Computed values

m-ZrO2, F_i-Cl_O associate, charge +1, spin 1/2, on the O site with 3 Zr at a mean 2.09 Å, about C1 symmetry, nucleus: Cl with 1 O at 2.21 Å, 4 Zr at 2.47 to 2.92 Å and 1 F at 2.49 Å, part of the defect, 2.21 Å from the atom with the most spin; PBEsol on HSE06 geometries (remark: this charge is never the stable one); quadrupole coupling eQVzz/h of ³⁵Cl: -29.5 MHz; net spin on the atom (in its Voronoi cell): 0.268 electrons
gaseous CH2I, name: iodomethyl radical; G0W0@ωB97X-D3(BJ)//ωB97X-D3(BJ) (remark: not checked against measurements); binding energy of occupied level 7 (counted from the highest, with levels of like energy grouped): 15.6 eV; binding energy of occupied level 8 (counted from the highest, with levels of like energy grouped): 16.0 eV; binding energy of occupied level 9 (counted from the highest, with levels of like energy grouped): 19.9 eV; binding energy of occupied level 10 (counted from the highest, with levels of like energy grouped): 20.5 eV; binding energy of occupied level 11 (counted from the highest, with levels of like energy grouped): 23.3 eV; binding energy of occupied level 12 (counted from the highest, with levels of like energy grouped): 23.9 eV
wurtzite GaN in P63mc, Ca on Ga's site, charge 0, spin 1/2, about Cs symmetry, nucleus: Ga with 4 N at 1.92 to 1.98 Å, 1.98 Å from the atom with the most spin; r2SCAN on HSE06 geometries (remark: the isotropic part lacks core polarization; in a test radical the isotropic part was over 25% off the all-electron value); isotropic ⁶⁹Ga hyperfine coupling a: -84.0 MHz; axial ⁶⁹Ga hyperfine coupling b (A∥ = a + 2b): -2.18 MHz
ordered Ga0.875Al0.125As in F-43m, Zr_Al defect, alloy with ordered site occupancies; DD-RSH-CAM; distance from the Zr atom to its nearest neighbour, As (charge +1): 2.57 Å; displacement of the Zr atom from the lattice site (charge +1): 0.11 Å; distance from the Zr atom to its nearest neighbour, As (charge 0): 2.60 Å; displacement of the Zr atom from the lattice site (charge 0): 0.05 Å
regular As-As bond with added H near the interface of Al2O3 on As-terminated In0.5Ga0.5As(001), 1.2 Å into In0.5Ga0.5As from its As-terminated (001) underside, which forms interface 2 with Al2O3; r2SCAN (remark: one site in one model; shallow levels aren't counted; the passivant doesn't stay bonded at the defect); stable charge across the gap of In0.5Ga0.5As: 1 e
gas-phase abstraction pathway from RuCl4 + CH3 to RuCl3 + CH3Cl; r2SCAN-D4//ωB97X-D3(BJ) (remark: the same calculation in ωB97M-V missed its lab check on activation energies; a ground state's spin is unsure); activation enthalpy at 298 K (from separated reactants, doublet path): -42.4 kJ/mol
non-polar orthorhombic (Pbcn) HfO2 with Si on 3.12% of the cation sites and Sn on 3.12% of the cation sites, stress-free, one quasi-random Hf30SiSnO64 cell; r2SCAN (remark: not checked against measurements); energy relative to the polar Pca21 phase: -5.5 meV per formula unit
solid Fe(C8H14NO)2 (C8H14NO has SMILES CC([O-])=CC(C)=NC(C)C), molecular crystal, space group Iba2, 4 formula units per primitive cell; rev-vdW-DF2 (remark: this method missed its lab check on differences between like compounds; probably too high, as the crystal has no thermal expansion or disorder); sublimation entropy at 298 K and 1 bar: 251 J/(mol K)
ferroelectric Pca2_1 Hf0.5Zr0.5O2(001) film sandwiched between Ta-terminated TaN(111) electrodes under short-circuit conditions, monodomain ordered-alloy film 8 cation layers thick, rock-salt TaN strained into registry with it, atomically sharp interfaces, cubic fluorite taken as zero polarization, O added to the top interface at 1/2 per outermost cation, P_down state (away from the top electrode); r2SCAN+rVV10 (remark: not checked against measurements; an electrode reconstructed); out-of-plane zero-field polarization of the structure in the film's middle (counted from cubic fluorite): 64.1 μC/cm²; electric displacement field in the film's middle: 67.0 μC/cm²; out-of-plane strain in the film's middle (relative to the bulk at the same in-plane lattice): -0.4 %
niobium adatom on nickel (100); transition-state theory on RPBE (remark: the same calculation in r2SCAN+rVV10 missed its lab check on barriers); rate per path of hopping in the easiest direction (25 °C): 0.00071 s⁻¹; rate per path of hopping in the easiest direction (100 °C): 0.98 s⁻¹; rate per path of hopping in the easiest direction (250 °C): 3700 s⁻¹; rate per path of hopping in the easiest direction (400 °C): 360000 s⁻¹
ferroelectric orthorhombic HfO2, H_i-La_Hf associate, charge -1, spin 1/2, about C1 symmetry, nucleus: O with 4 Hf at 2.10 to 2.29 Å and 1 H at 2.22 Å, 2.22 Å from the atom with the most spin; HSE06 (remark: this charge is never the stable one; the electron may be partly the host's own); net p spin on the atom (in its PAW sphere): 0.036 electrons
wurtzite BeO in P63mc, Nb_Be defect; r2SCAN with HSE06 band edges (remark: less sure for a partly filled d or f shell; the host's gap may be too narrow); transition level above valence band (+1/0): 6.51 eV; transition level below conduction band (+1/0): 3.06 eV; transition level above valence band (0/-1): 7.55 eV; transition level below conduction band (0/-1): 2.01 eV
wurtzite AlN in P63mc, Pd on Al's site, charge +2, spin 1/2, about Cs symmetry, nucleus: N with 3 Al at 1.90 to 1.95 Å and 1 Pd at 1.98 Å, 1.98 Å from the atom with the most spin, mean of 2 alike; r2SCAN on HSE06 geometries; quadrupole coupling eQVzz/h of ¹⁴N: 3.61 MHz; net spin on the atom (in its Voronoi cell): 0.229 electrons
Nb at the Σ5 (210)[001] symmetric tilt grain boundary in fcc Ir, substituting on the most open Ir site, one solute atom per 0.83 nm²; r2SCAN (remark: this method missed its lab check); segregation energy from a substitutional site in bulk Ir (negative if bound): -0.20 eV
the reaction SiHN(CH3)2* → SiN(CH3)2* + H* on Si/Ti-terminated Ti5Si3(0001); harmonic transition-state theory on RPBE//rev-vdW-DF2 (remark: the program warned about an electronic state; the barrier may be too low, as DFT didn't follow the whole path); log10 of the forward rate constant in s⁻¹ (200 °C): 5.6; log10 of the forward rate constant in s⁻¹ (300 °C): 7.0; log10 of the forward rate constant in s⁻¹ (400 °C): 7.9; log10 of the backward rate constant in s⁻¹ (300 °C, per site at unit coverages): 1.6
H/Mo(110) at a coverage of 10.7 atoms/nm², recoil ejection of MoH from the surface, outward normal recoil on the MoH moiety as a whole, bridging ligands shared with neighbours included, surface coordination 10 Mo-Mo/2 Mo-H/2 H-Mo, Mo 1.06 Å down from the highest atom, 0.84 nm² surface cell, 0 K, 8.915 eV, one trajectory; r2SCAN molecular dynamics; angle of its flight from the normal (as the Mo comes clear): 22 degrees; kinetic energy of its lateral motion (as the Mo comes clear): 0.09 eV; kinetic energy of the slab (as the Mo comes clear): 0.41 eV; largest displacement in the slab (as the Mo comes clear): 0.33 Å